DFT results

r²SCAN predicts that a (112)-oriented surface of intermetallic Mg5Al2 (Ibam, #72) has a surface energy σ of 0.8 J m⁻².
HSE06+D3 predicts that calcium zinc arsenide (CaZn2As2) (P-3m1, #164) has an E_form of -0.8 eV per atom.
r²SCAN+rVV10 gives Rb2Gd2Sb2Se9 (C2/m, #12) a shear modulus of 16 GPa and a modulus of elasticity of 41 GPa.
r²SCAN gives ScZr3N4 (Pm-3m) (rich: N) a γ (most stable face and termination, N-rich limit) of 1.45 J m⁻² and an electron work function for the energetically most favorable surface orientation and termination in the nitrogen-rich limit of 2.23 eV.
r²SCAN+rVV10 predicts that silver magnesium aluminum sulfide (AgMg2AlS4) (Pmn2_1, #31) has an E_form of -1.3 eV per atom.
r²SCAN predicts that the (101) surface of Ca3PdP2 (Pnma) has a work function of 2.6 eV.
G0W0 from r²SCAN (with r²SCAN's spin-orbit coupling added) gives hafnium zirconium selenide (HfZr2Se6) (P-3m1, #164) a calculated E_g^dir (G0W0+SOC) of 1.89 eV and a calculated difference between the direct and fundamental band gaps (G0W0+SOC) of 0.76 eV.
r²SCAN, Reuss's bound at 300 K gives HfZrRu2 (Fm-3m) a r2SCAN Reuss-averaged bulk modulus at room temperature of 195.8 GPa.
r²SCAN+rVV10 gives a (102)-oriented surface of tin telluride (SnTe5) (P2/m, #10) (remark: perhaps lowered by a distortion) a surface energy σ of 0.3 J m⁻².
r²SCAN+rVV10 gives titanium vanadium oxide (Ti2V4O9) (P-3c1, #165) a mean atomic volume of 10 A^3/atom.
r²SCAN predicts that niobium vanadium silicide (Nb4V2Si5) (Ibam, #72) has a ρ_calc of 6.35 g/cm³, an E_hull (compound itself excluded from the hull) of -15 meV/atom, an E_coh per atom of 5.99 eV per atom and a D(E_F) of 0.56 per eV per atom.
rev-vdW-DF2 predicts that Bi3AsTe6 (R3m, #160) has a ρ_calc of 7.37 g/cm³ and an E_hull (compound itself excluded from the hull) of 14 meV/atom.
HSE06 with spin-orbit coupling where it matters, averaged at 300 K, over all directions predicts that Cu2CdSiTeSe3 (Cm, #8) has an average hole effective mass (HSE06) of 0.51 mₑ.
r²SCAN predicts that intermetallic Co2Al (P4/mmm, #123) has a K_0 of 183 GPa.
the study of a defect (r²SCAN, against HSE06's band edges) gives a Bi_Si center in moissanite-6H (silicon carbide) a formation energy of the defect with the Fermi level at mid-gap, under growth conditions that favour it of 4.92 eV.
r²SCAN predicts that intermetallic Mn2Fe3 (C2/c, #15) has a total magnetic moment per atom of 3.2 μB/atom.
r²SCANh gives calcium zirconium titanium oxide (Ca24ZrTi3O32) (Pm-3m, #221) a calculated band gap E_g of 5.0 eV.
GGA-PBEsol gives intermetallic La3Sn4 (Cmcm, #63) an E_form of -0.8 eV per atom.
DD-r²SCANH with spin-orbit coupling gives Cu2ZnIn2S5 (Cm) an E_g^dir − E_g (DD-r2SCANH) of 0.00 eV.
r²SCAN+rVV10 predicts that the (101) surface of SrIn2S4 (Pnma) (remark: perhaps lowered by a distortion) has a surface energy σ of 0.8 J m⁻².
r²SCAN predicts that a (10-17)-oriented surface of Th2CN (R-3m, #166) has a work function of 2.2 eV.
r²SCAN predicts that a (101)-oriented surface of thallium zinc phosphate (TlZnPO4) (P2_1, #4) has a surface energy σ of 0.4 J m⁻².
HSE gives orthorhombic lutetium tungstate a calculated direct gap E_g^dir of 6.29 eV and a calculated energy gap including spin-orbit interaction of 6.21 eV.
r²SCAN+rVV10 predicts that intermetallic BaCuBi (P6_3/mmc, #194) has an E_form of -0.7 eV per atom.